Computed values

Within r²SCAN with spin–orbit coupling, Ca5Ta4O15 in P-3m1 is found to have a hole-band spin splitting of 0.00 meV, a linear spin-splitting coefficient for holes of 0.00 eV Å, a conduction-band split-off energy of 0.35 eV, a conduction-band spin splitting of 0.00 meV and a spin-splitting coefficient αCB of 0.00 eV Å. Within r²SCAN with spin–orbit coupling, C12H10Cl2N2Zn in P-1 is found to have a hole-band spin splitting of 0.00 meV, a linear spin-splitting coefficient for holes of 0.00 eV Å, a conduction-band spin splitting of 0.00 meV and a spin-splitting coefficient αCB of 0.00 eV Å. Na2CuSbS3 in P21/c was studied in r²SCAN with spin–orbit coupling, where its hole-band spin splitting equals 0.00 meV, its linear spin-splitting coefficient for holes equals 0.00 eV Å, its conduction-band spin splitting equals 0.00 meV and its spin-splitting coefficient αCB equals 0.00 eV Å. Within r²SCAN with spin–orbit coupling, C4H9NO in P21/c is found to have a hole-band spin splitting of 0.00 meV, a linear spin-splitting coefficient for holes of 0.00 eV Å, a conduction-band spin splitting of 0.00 meV and a spin-splitting coefficient αCB of 0.00 eV Å. Within r²SCAN with spin–orbit coupling, ordered Cd0.8Zn0.2Se in R3m is found to have a hole-band spin splitting of 1 meV and a conduction-band spin splitting of 0.00 meV. Within r²SCAN with spin–orbit coupling, CsBBr3 in Pnnm is found to have a hole-band spin splitting of 0.00 meV, a linear spin-splitting coefficient for holes of 0.00 eV Å, a conduction-band spin splitting of 0.00 meV and a spin-splitting coefficient αCB of 0.00 eV Å. Within r²SCAN with spin–orbit coupling, BaP3 in C2/m is found to have a hole-band spin splitting of 0.00 meV, a linear spin-splitting coefficient for holes of 0.00 eV Å, a conduction-band spin splitting of 0.00 meV and a spin-splitting coefficient αCB of 0.00 eV Å. PdP4F12 in I-43m was studied in r²SCAN with spin–orbit coupling, where its hole-band spin splitting equals 0.00 meV and its conduction-band spin splitting equals 0.00 meV. hexagonal lanthanum(III) hydroxide was studied in r²SCAN with spin–orbit coupling, where its hole-band spin splitting equals 0.00 meV, its linear spin-splitting coefficient for holes equals 0.00 eV Å, its conduction-band spin splitting equals 0.00 meV and its spin-splitting coefficient αCB equals 0.00 eV Å. Within r²SCAN with spin–orbit coupling, Bi2GeS4 in R-3m is found to have a hole-band spin splitting of 0.00 meV, a linear spin-splitting coefficient for holes of 0.00 eV Å, a conduction-band spin splitting of 0.00 meV and a spin-splitting coefficient αCB of 0.00 eV Å. Y(SH)2Cl in P21/m was studied in r²SCAN with spin–orbit coupling, where its hole-band spin splitting equals 0.00 meV, its linear spin-splitting coefficient for holes equals 0.00 eV Å, its conduction-band spin splitting equals 0.00 meV and its spin-splitting coefficient αCB equals 0.00 eV Å. Within r²SCAN with spin–orbit coupling, MgGeS3 in P21/c is found to have a hole-band spin splitting of 0.00 meV, a linear spin-splitting coefficient for holes of 0.00 eV Å, a conduction-band spin splitting of 0.00 meV and a spin-splitting coefficient αCB of 0.00 eV Å. Within r²SCAN with spin–orbit coupling, WTeSe in P-6m2 is found to have a hole-band spin splitting of 420 meV and a conduction-band spin splitting of 24 meV. Rb3ScAs2 in Ibam was studied in r²SCAN with spin–orbit coupling, where its hole-band spin splitting equals 0.00 meV, its linear spin-splitting coefficient for holes equals 0.00 eV Å, its conduction-band spin splitting equals 0.00 meV and its spin-splitting coefficient αCB equals 0.00 eV Å. Within r²SCAN with spin–orbit coupling, SrAgScSe3 in P21/m is found to have a hole-band spin splitting of 0.00 meV, a linear spin-splitting coefficient for holes of 0.00 eV Å, a conduction-band spin splitting of 0.00 meV and a spin-splitting coefficient αCB of 0.00 eV Å. Nb3O7F in Cm was studied in r²SCAN with spin–orbit coupling, where its hole-band spin splitting equals 0.00 meV, its conduction-band spin splitting equals 3 meV and its spin-splitting coefficient αCB equals 0.06 eV Å.